Q: What does PBEsol give for a neutral S vacancy (site 1 of 4) in CdZn3S4 [P3m1] (32-atom cell)?
A: The avg. 1NN radial relaxation around the defect (+ outward, − inward) is -0.193 Å and the maximum displacement of a host atom from its unrelaxed position is 0.653 Å.

Task: estimate the PBE+D3(BJ) result for a neutral Mo vacancy in NbMoS4 [P-6m2] (24-atom cell).
Answer: avg. 1NN radial relaxation around the defect (+ outward, − inward) 0.043 Å and maximum displacement of a host atom from its unrelaxed position 0.059 Å

Q: What does PBE give for neutral V_Si (4-fold site) in gamma-Si3N4 (supercell of 28 atoms)?
A: The avg. 1NN radial relaxation around the defect (+ outward, − inward) is 0.316 Å and the maximum displacement of a host atom from its unrelaxed position is 0.328 Å.

Q: What does PBE give for neutral V_As (site 3 of 4) in Ga4AlPAs4 [P1] (supercell of 30 atoms)?
A: The avg. 1NN radial relaxation around the defect (+ outward, − inward) is -0.248 Å and the maximum displacement of a host atom from its unrelaxed position is 0.437 Å.

Q: What does r2SCAN give for neutral V_Cu in NiAs-type SnCu (supercell of 32 atoms)?
A: The avg. 1NN radial relaxation around the defect (+ outward, − inward) is -0.061 Å and the maximum displacement of a host atom from its unrelaxed position is 0.075 Å.

Q: What does PBE give for a neutral Si vacancy (site 2 of 2) in GeSi2N4 [P21/m] (28-atom cell)?
A: The avg. 1NN radial relaxation around the defect (+ outward, − inward) is 0.109 Å and the maximum displacement of a host atom from its unrelaxed position is 0.158 Å.

Task: estimate the PBEsol result for neutral V_K (site 2 of 2) in ordered K0.8Na0.2Cl [C2/m] (supercell of 30 atoms).
Answer: avg. 1NN radial relaxation around the defect (+ outward, − inward) 0.131 Å and maximum displacement of a host atom from its unrelaxed position 0.185 Å

Task: estimate the PBE result for neutral V_Ge in ordered TiSi0.5Ge0.5 [P2/m] (supercell of 24 atoms).
Answer: avg. 1NN radial relaxation around the defect (+ outward, − inward) -0.037 Å and maximum displacement of a host atom from its unrelaxed position 0.227 Å

Q: What does r2SCAN+D3(BJ) give for neutral V_Se (site 1 of 2) in Bi3SbSe2Te4 [Cm] (supercell of 30 atoms)?
A: The avg. 1NN radial relaxation around the defect (+ outward, − inward) is -0.128 Å and the maximum displacement of a host atom from its unrelaxed position is 0.209 Å.

Task: estimate the PBEsol result for neutral V_In in ScInCS [P3m1] (supercell of 36 atoms).
Answer: avg. 1NN radial relaxation around the defect (+ outward, − inward) 1.069 Å and maximum displacement of a host atom from its unrelaxed position 1.109 Å

Q: What does PBE give for a neutral Si-on-Ti antisite in TiSi [Cmmm] (32-atom cell)?
A: The avg. 1NN radial relaxation around the defect (+ outward, − inward) is -0.012 Å and the maximum displacement of a host atom from its unrelaxed position is 0.206 Å.

Q: What does r2SCAN give for a neutral Si-on-Sn antisite (site 1 of 4) in Sn2Si5 [R3m] (42-atom cell)?
A: The avg. 1NN radial relaxation around the defect (+ outward, − inward) is -0.179 Å and the maximum displacement of a host atom from its unrelaxed position is 0.180 Å.

Task: estimate the PBE result for neutral P_Al in ordered AlP0.5As0.5 [P-4m2] (supercell of 32 atoms).
Answer: avg. 1NN radial relaxation around the defect (+ outward, − inward) 0.054 Å and maximum displacement of a host atom from its unrelaxed position 0.103 Å

Q: What does PBE give for neutral V_Hf in BaSrHfTiO6 [F-43m] (supercell of 40 atoms)?
A: The avg. 1NN radial relaxation around the defect (+ outward, − inward) is 0.093 Å and the maximum displacement of a host atom from its unrelaxed position is 0.326 Å.

Task: estimate the PBEsol result for a neutral Y-on-Sc antisite (site 1 of 2) in YSc2InN4 [I-4m2] (32-atom cell).
Answer: avg. 1NN radial relaxation around the defect (+ outward, − inward) 0.067 Å and maximum displacement of a host atom from its unrelaxed position 0.085 Å

Task: estimate the PBE result for neutral V_As in ordered SnAs0.75P0.25 [Pm-3m] (supercell of 32 atoms).
Answer: avg. 1NN radial relaxation around the defect (+ outward, − inward) 0.001 Å and maximum displacement of a host atom from its unrelaxed position 0.013 Å

Q: What does PBEsol give for a neutral In-on-Ga antisite in Sc2InGaO6 [R3] (40-atom cell)?
A: The avg. 1NN radial relaxation around the defect (+ outward, − inward) is 0.120 Å and the maximum displacement of a host atom from its unrelaxed position is 0.149 Å.

Q: What does PBE give for a neutral Cu vacancy (site 4 of 4) in InCu7O4 [P2/m] (24-atom cell)?
A: The avg. 1NN radial relaxation around the defect (+ outward, − inward) is 0.131 Å and the maximum displacement of a host atom from its unrelaxed position is 0.135 Å.

Q: What does r2SCAN give for neutral V_Th in ThSbTe [P4/nmm] (supercell of 24 atoms)?
A: The avg. 1NN radial relaxation around the defect (+ outward, − inward) is 0.006 Å and the maximum displacement of a host atom from its unrelaxed position is 0.097 Å.

Q: What does PBE give for neutral V_Si (site 1 of 3) in Si6GeC5 [P31m] (supercell of 36 atoms)?
A: The avg. 1NN radial relaxation around the defect (+ outward, − inward) is 0.051 Å and the maximum displacement of a host atom from its unrelaxed position is 1.794 Å.

Q: What does PBEsol give for neutral V_P (site 7 of 8) in In2GaAlP4 [Cm] (supercell of 32 atoms)?
A: The avg. 1NN radial relaxation around the defect (+ outward, − inward) is -0.219 Å and the maximum displacement of a host atom from its unrelaxed position is 0.577 Å.

Task: estimate the r2SCAN result for a neutral Zn-on-Mo antisite in Ba2ZnMoO6 [Fm-3m] (40-atom cell).
Answer: avg. 1NN radial relaxation around the defect (+ outward, − inward) 0.140 Å and maximum displacement of a host atom from its unrelaxed position 0.140 Å

Task: estimate the PBEsol result for neutral C_N (site 2 of 2) in Hf4CN2 [Cmme] (supercell of 28 atoms).
Answer: avg. 1NN radial relaxation around the defect (+ outward, − inward) -0.001 Å and maximum displacement of a host atom from its unrelaxed position 0.014 Å

Task: estimate the r2SCAN result for a neutral O vacancy (site 4 of 8) in HfTi2VO8 [Pm] (24-atom cell).
Answer: avg. 1NN radial relaxation around the defect (+ outward, − inward) 0.244 Å and maximum displacement of a host atom from its unrelaxed position 0.302 Å